DFT results

Crystal & Symmetry & Theory & Remark & Magnetization M [μ_B/atom] \\
\hline
VOF$_{2}$ (vanadium oxydifluoride) & I4cm, No. 108 & HSE06 hybrid DFT & - & 0.00 \\
Mn2ZnC & P63/mmc & r2SCAN meta-GGA & the magnetic order is undecided & 0.00 \\
V$_{2}$OF$_{5}$ & P1, No. 1 & HSE06 hybrid DFT & - & 0.00 \\
BiSbSe$_{3}$ & Pnma, No. 62 & HSE06+D3 & - & 0.00 \\
double perovskite RuLa$_{2}$LiO$_{6}$ & - & r2SCAN+rVV10 & - & 0.00 \\
AlFeMn$_{7}$Ta$_{3}$ & P3m1, No. 156 & r2SCAN meta-GGA & the magnetic order is undecided & 0.74 \\
PrNaTe$_{2}$ & R-3m, No. 166 & r2SCAN+rVV10 & 4f moments left out & 0.00 \\
ZnAs$_{2}$ (zinc diarsenide) & I4$_{1}$/amd, No. 141 & r2SCAN+rVV10 & - & 0.00 \\
CaRh6Si3As & P-6m2 & r2SCAN meta-GGA & - & 0.00 \\
ordered ZnSe$_{0.8}$S$_{0.2}$ & R3m, No. 160 & HSE06+D3 & - & 0.00 \\
RuTiO$_{4}$ & Cmmm, No. 65 & r2SCAN meta-GGA & - & 0.00 \\
ordered Sr$_{0.5}$Ca$_{0.5}$O$_{2}$ & P4/mmm, No. 123 & r2SCAN meta-GGA & - & 0.00 \\